Simulation summary

Task: estimate the HSE12 result for cubic perovskite strontium ferrate(IV).
Answer: lowest optical phonon at the zone centre (negative if imaginary) 165.2 cm⁻¹

Task: estimate the SevenNet-0 (machine-learned potential) result for barium cadmium oxide (Ba2CdO3) (space group #164).
Answer: lowest optical phonon at the zone centre (negative if imaginary) 49.35 cm⁻¹

Task: estimate the rVV10 result for LaCl2Br (space group #166).
Answer: lowest optical phonon at the zone centre (negative if imaginary) 41.91 cm⁻¹

Q: What does MACE-MPA-0 (machine-learned potential) give for Ru6ZnGaSn4 intermetallic (space group #191)?
A: The lowest optical phonon at the zone centre (negative if imaginary) is -93.20 cm⁻¹.

Task: estimate the SevenNet-l3i5 (machine-learned potential) result for ZnHgTe2 (space group P3m1) (+3% biaxial strain in the (11-20) plane, other dimensions held).
Answer: lowest optical phonon at the zone centre (negative if imaginary) 21.84 cm⁻¹

Task: estimate the PET-OMAD-S (machine-learned potential) result for potassium lead antimonide (KPbSb) (space group #129).
Answer: lowest optical phonon at the zone centre (negative if imaginary) 51.70 cm⁻¹

Q: What does LDA give for SrCaMgGa intermetallic (space group #216)?
A: The lowest optical phonon at the zone centre (negative if imaginary) is 87.35 cm⁻¹.

Q: What does r²SCAN give for Sc2RuFe intermetallic (space group #123) (remark: doubtful)?
A: The lowest optical phonon at the zone centre (negative if imaginary) is 117.8 cm⁻¹.

Task: estimate the r²SCAN result for ordered CsK1.5Na0.5H2F (space group #5).
Answer: lowest optical phonon at the zone centre (negative if imaginary) -42.73 cm⁻¹, mean electronic relative permittivity 2.476 and long-wavelength refractive index (mean over directions) 1.573

Task: estimate the PBEsol result for scandium(III) selenide (space group #148).
Answer: lowest optical phonon at the zone centre (negative if imaginary) 90.62 cm⁻¹

Task: estimate the r²SCAN result for HfSeH2 (space group #31).
Answer: lowest optical phonon at the zone centre (negative if imaginary) 81.22 cm⁻¹

Task: estimate the LDA result for ordered Sn0.125Ge0.125Si0.75 (space group #6).
Answer: lowest optical phonon at the zone centre (negative if imaginary) 52.24 cm⁻¹